Computed values

Q: What does optB86b-vdW give for GeO12Si4Sn [C222] (remark: doubtful: it includes the strain energy of another functional's geometry)?
A: The energy of mixing from GeSi2O6 and SnSi2O6 in the C222 structure is 2.880 meV/atom.